hexagonal Co$_{3}$Ta$_{2}$Ge in P6$_{3}$/mmc by r²SCAN → rms group velocity of electrons at the Fermi energy 1.56 10⁵ m/s, Drude plasma frequency for E ∥ a 2.20 eV, unscreened plasma frequency along b 2.20 eV, Drude plasma frequency for E ∥ c 1.99 eV
cubic Ni$_{2}$W$_{3}$N in P4$_{1}$32 by r²SCAN → rms group velocity of electrons at the Fermi energy 1.83 10⁵ m/s, Drude plasma frequency for E ∥ a 1.58 eV, unscreened plasma frequency along b 1.58 eV, Drude plasma frequency for E ∥ c 1.58 eV
orthorhombic NiYGe$_{2}$ in Cmcm by r²SCAN → rms group velocity of electrons at the Fermi energy 5.82 10⁵ m/s, Drude plasma frequency for E ∥ a 4.99 eV, unscreened plasma frequency along b 3.52 eV, Drude plasma frequency for E ∥ c 4.83 eV
Ti$_{3}$C$_{2}$ MXene in P6$_{3}$/mmc by r²SCAN → rms group velocity of electrons at the Fermi energy 3.73 10⁵ m/s, Drude plasma frequency for E ∥ a 3.15 eV, unscreened plasma frequency along b 3.15 eV, Drude plasma frequency for E ∥ c 2.04 eV
tetragonal Zr$_{4}$YN$_{5}$ in I4/m by r²SCAN → rms group velocity of electrons at the Fermi energy 8.75 10⁵ m/s, Drude plasma frequency for E ∥ a 6.67 eV, unscreened plasma frequency along b 6.67 eV, Drude plasma frequency for E ∥ c 7.45 eV
tetragonal Be$_{3}$AuOs$_{2}$ in P4/mmm by r²SCAN → rms group velocity of electrons at the Fermi energy 6.35 10⁵ m/s, Drude plasma frequency for E ∥ a 7.82 eV, unscreened plasma frequency along b 7.82 eV, Drude plasma frequency for E ∥ c 3.51 eV
tetragonal LuRu$_{2}$P$_{2}$ in I4/mmm by r²SCAN → rms group velocity of electrons at the Fermi energy 5.63 10⁵ m/s, Drude plasma frequency for E ∥ a 3.81 eV, unscreened plasma frequency along b 3.81 eV, Drude plasma frequency for E ∥ c 5.36 eV
Pd2In3 in P-3m1 by r²SCAN → rms group velocity of electrons at the Fermi energy 9.72 10⁵ m/s, Drude plasma frequency for E ∥ a 6.19 eV, unscreened plasma frequency along b 6.19 eV, Drude plasma frequency for E ∥ c 4.75 eV
rhombohedral MgB in R$\bar{3}$m by r²SCAN → rms group velocity of electrons at the Fermi energy 8.29 10⁵ m/s, Drude plasma frequency for E ∥ a 6.11 eV, unscreened plasma frequency along b 6.11 eV, Drude plasma frequency for E ∥ c 4.97 eV
α-Al$_{3}$Y by r²SCAN → rms group velocity of electrons at the Fermi energy 6.74 10⁵ m/s, Drude plasma frequency for E ∥ a 3.54 eV, unscreened plasma frequency along b 3.54 eV, Drude plasma frequency for E ∥ c 5.78 eV
orthorhombic CuNiSc in Cmcm by r²SCAN → rms group velocity of electrons at the Fermi energy 3.81 10⁵ m/s, Drude plasma frequency for E ∥ a 4.43 eV, unscreened plasma frequency along b 3.71 eV, Drude plasma frequency for E ∥ c 4.45 eV
Y4PtZn in F-43m by r²SCAN → rms group velocity of electrons at the Fermi energy 1.62 10⁵ m/s, Drude plasma frequency for E ∥ a 1.51 eV, unscreened plasma frequency along b 1.51 eV, Drude plasma frequency for E ∥ c 1.51 eV